Computed values

one-shot HSE06 on r²SCAN+rVV10 orbitals and geometries predicts that a free-standing (101) slab of polar orthorhombic (Pca21) Hf0.5Zr0.5O2 with 12 cation layers (polar axis c, Hf and Zr in alternate planes, 1×2 cell, with 1 × (O²⁻ added on the positive face and O²⁻ taken off on the negative face) per 74 Å² cell) (remark: not checked against measurements) has an E_surf (mean of both faces) of 1.69 J m⁻², a ΔE vs. bulk monoclinic (P21/c) of 389.9 meV per cation, an energy of the parent bulk crystal relative to the bulk monoclinic (P21/c) phase of 66.1 meV per cation, a total-energy difference from the pristine slab per charge pair introduced at the surfaces (negative = stabilizing) of -1.927 eV and an IP − IP_bare (each from the bulk valence band edge and averaged over both faces) of 0.06 eV. one-shot HSE06 on r²SCAN+rVV10 orbitals and geometries predicts that a free-standing (111) slab of polar orthorhombic (Pca21) ZrO2 with 5 cation layers (polar axis c, with 1 × (OH⁻ added on the positive face and H⁺ added on the negative face) per 46 Å² cell) (remark: not checked against measurements) has an E_surf (mean of both faces, relative to the crystal and free H2O at 0 K) of 0.92 J m⁻², a relative energy (references: bulk monoclinic P21/c and free H2O, 0 K) of 323.9 meV per cation, an energy of the parent bulk crystal relative to the bulk monoclinic (P21/c) phase of 62.4 meV per cation and a reaction energy ΔE per +/− charge pair deposited on the surfaces of the adsorbate-free slab, with H2O as reactant (negative if downhill) of -1.882 eV. HSE06 on r²SCAN+rVV10 geometries predicts that a free-standing (-101) slab of monoclinic (P21/c) HfO2 with 6 cation layers (bare) (remark: not checked against measurements) has an E_surf (mean of both faces) of 1.44 J m⁻², a ΔE vs. bulk monoclinic (P21/c) of 520.8 meV per cation and an absolute difference in E_vac between the top and bottom surfaces of 0.00 eV.